formula & system & method & remark & lg(r_net / s⁻¹) per site, competing pathways excluded, T = 150 °C & lg(r_net / s⁻¹) per site, competing pathways excluded, T = 250 °C & lg(r_net / s⁻¹) per site, competing pathways excluded, T = 350 °C \\
\hline
amorphous HfO2 film surface with an areal OH density of 6.7/nm² & reaction [C7H17NO2Si]H* + Hf(NMe2)4 → [C7H17NO2Si]Hf(NMe2)3* + HNMe2 (Hf(NMe2)4 = tetrakis(dimethylamido)hafnium) at a full inhibitor layer of (3-aminopropyl)triethoxysilane (bound by APTES + H* → SiC7H18NO2* + C2H6O; 1.7 per nm²), lateral cell area 1.19 nm², under 10 Pa of gas & transition-state theory on optB88-vdW//r2SCAN+rVV10 & not checked against measurements; one patch of a glass that a learned potential made; with estimated vibrations & 1.9 & 0.3 & -0.9 \\